First-principles data

[r2SCAN ΔSCF on r2SCAN+rVV10 geometries] (110) surface of molybdenum with a 2×1 superstructure of oxygen in threefold hollows at half-monolayer coverage, surface Mo atom (bonded to H, O and 10 Mo; 1.1 Å below the adsorbate-free surface's top heavy atom) beside intact adsorbed SiH4, at a coverage of 0.89/nm² (remark: its lab check passed, but had no case like this; at best metastable, as a reacted form is lower): Mo 3d5/2 binding energy (referenced to the Fermi level, calibrated to one measured line) = 228.04 eV, ΔE_B(Mo 3d5/2) relative to the substrate line = 0.15 eV, ΔBE_initial(Mo 3d5/2) vs. substrate peak = 0.29 eV, final-state (screening) contribution to the Mo 3d5/2 binding energy shift from the substrate line = -0.14 eV